Calculated properties

Within LDA, CsH2I (Pmmn) (+2.4% biaxial strain in the (001) plane, other dimensions held) is found to have a strain energy of 2.950 meV atom⁻¹ and a mean in-plane stress (negative in compression) of 0.664 GPa.
Within PET-OMat-S (machine-learned potential), rock-salt tin monoselenide (No. 225) (uniaxial strain ∥ [111]: -4.5%) is found to have a strain energy of 5.547 meV atom⁻¹ and a uniaxial tensile stress (negative in compression) of -1.375 GPa.
monoclinic Rb₂ZrClI₃Br₂ (No. 8) (uniaxial strain ∥ [001]: +3%) was studied in r²SCAN, where its strain energy equals 1.632 meV atom⁻¹ and its uniaxial tensile stress (negative in compression) equals 0.414 GPa.
Within PET-OMat-S (machine-learned potential), CuS (P63mc) (+1.2% biaxial strain in the (0001) plane) is found to have a strain energy of 1.716 meV atom⁻¹ and a mean in-plane stress (negative in compression) of 1.311 GPa.
Within TM, monoclinic NaIn₂GaI₄ (No. 10) (uniaxial strain ∥ [001]: +0.75%) (remark: doubtful: the differences between the cells may be largely numerical noise or rounding) is found to have a strain energy of 0.100 meV atom⁻¹ and a uniaxial tensile stress (negative in compression) of 0.110 GPa.
monoclinic HfZrO₄ (HZO) (No. 7) (+1% (001) biaxial strain, out-of-plane dimension fixed) was studied in GGA-PBEsol, where its strain energy equals 3.544 meV atom⁻¹ and its mean in-plane stress (negative in compression) equals 5.048 GPa.
wurtzite AlN (P63mc) (+2% uniaxial strain along [0001]) was studied in MEAM (force field), where its strain energy equals 3.214 meV atom⁻¹ and its uniaxial tensile stress (negative in compression) equals 5.027 GPa.
Within rVV10, monoclinic MoSTe (No. 8) (+3% [010] uniaxial strain, lateral dimensions fixed) is found to have a strain energy of 8.790 meV atom⁻¹ and a uniaxial tensile stress (negative in compression) of 3.955 GPa.
InGa3N4 (P-4m2) (+0.75% uniaxial strain along [100]) was studied in GGA-PBEsol, where its strain energy equals 0.427 meV atom⁻¹ and its uniaxial tensile stress (negative in compression) equals 1.752 GPa.
Ag3PS4 (Pmn21) (+1% biaxial strain in the (001) plane) was studied in LDA, where its strain energy equals 1.416 meV atom⁻¹ and its mean in-plane stress (negative in compression) equals 1.118 GPa.
Within GFN1-xTB (tight binding), trigonal GaAlP₂ (No. 156) (uniaxial strain ∥ [112̄0]: +1%) is found to have a strain energy of 0.666 meV atom⁻¹ and a uniaxial tensile stress (negative in compression) of 0.991 GPa.
cubic CaAgRhH₆ (No. 216) (uniaxial strain ∥ [001]: -0.75%) was studied in PET-OMat-S (machine-learned potential), where its strain energy equals 0.118 meV atom⁻¹ and its uniaxial tensile stress (negative in compression) equals -0.495 GPa.
SrZrN2 (R-3m) (+1.2% biaxial strain in the (0001) plane) was studied in vdW-DF2, where its strain energy equals 4.560 meV atom⁻¹ and its mean in-plane stress (negative in compression) equals 3.791 GPa.
tetragonal Ba₃Hf₂O₇ (No. 139) (+1.5% (100) biaxial strain, out-of-plane dimension fixed) was studied in PET-OMat-S (machine-learned potential), where its strain energy equals 6.379 meV atom⁻¹ and its mean in-plane stress (negative in compression) equals 4.005 GPa.
Within GGA-PBEsol, trigonal AlBNP (No. 156) (+0.75% isotropic strain within the (0001) plane) is found to have a strain energy of 1.676 meV atom⁻¹ and a mean in-plane stress (negative in compression) of 3.159 GPa.
Within GGA-PBEsol, tetragonal Be₄CdTe₅ (No. 119) (uniaxial strain ∥ [001]: +0.8%) is found to have a strain energy of 0.315 meV atom⁻¹ and a uniaxial tensile stress (negative in compression) of 0.526 GPa.